Calculated properties

PBE+D3(BJ) predicts that WNbS3Te (#156) (remark: doubtful) has a density of states within about 0.4 eV of the Fermi level of 0.480 states/eV per atom.
DFT-LDA predicts that a neutral N vacancy defect (VN) in Nb2CN (#164) (+2% biaxial strain in the (0001) plane, 36-atom supercell) has a density of states within about 0.4 eV of the Fermi level of 0.429 states/eV per atom.
DFT-LDA gives an isolated sheet of SnTaZrSe5S a density of states within about 0.4 eV of the Fermi level of 0.302 states/eV per atom.
optB88-vdW predicts that Al2CoCu (#123) has a density of states within about 0.4 eV of the Fermi level of 0.426 states/eV per atom.
DFT-LDA predicts that the neutral vacancy (VAg) in hcp metallic silver (supercell of 36 atoms) (remark: doubtful: the k-mesh, or the interpolation on it, may be too coarse) has a density of states within about 0.4 eV of the Fermi level of 0.299 states/eV per atom.
r2SCAN meta-GGA predicts that Au on the Cu site (AuCu) (5-fold site) in Cu2SrSb2 (#129) (25% Au doping) has a density of states within about 0.4 eV of the Fermi level of 0.265 states/eV per atom.
DFT-LDA gives Sb on the Se site (SbSe) (site 7 of 7) in W2Nb2SSe7 (#6) (14.3% Sb doping) a density of states within about 0.4 eV of the Fermi level of 0.369 states/eV per atom.
DFT (PBEsol) gives Ta2NaO6 (#227) a density of states within about 0.4 eV of the Fermi level of 0.545 states/eV per atom.
DFT-LDA predicts that NiCuAl3 (P-3m1) has a density of states within about 0.4 eV of the Fermi level of 0.201 states/eV per atom.
SCAN predicts that VNb5N6 (#174) has a density of states within about 0.4 eV of the Fermi level of 0.209 states/eV per atom.
PBE+D3(BJ) predicts that Sb substituting for V in MoVS4 (P-6m2) (1 in 4) has a density of states within about 0.4 eV of the Fermi level of 0.330 states/eV per atom, a net spin moment of the cell of 0.006 μB and a largest spin moment on one atom of 0.002 μB.
r2SCAN meta-GGA predicts that Na (elemental sodium) (#194) has a density of states within about 0.4 eV of the Fermi level of 0.460 states/eV per atom.
DFT (PBEsol) gives TaTeF2 (#123) a density of states within about 0.4 eV of the Fermi level of 0.538 states/eV per atom.
DFT (PBEsol) predicts that a neutral Hf-on-Ti antisite in Hf2ZrTi2N5 (C2/m) (30-atom cell) has a density of states within about 0.4 eV of the Fermi level of 0.367 states/eV per atom.
WC gives rock salt scandium(III) nitride a density of states within about 0.4 eV of the Fermi level of 0.038 states/eV per atom.
r2SCAN+D3(BJ) predicts that Bi on the Mo site (BiMo) in MoNbSe4 (#187) (on 1 of 4 sublattice sites) has a density of states within about 0.4 eV of the Fermi level of 0.584 states/eV per atom.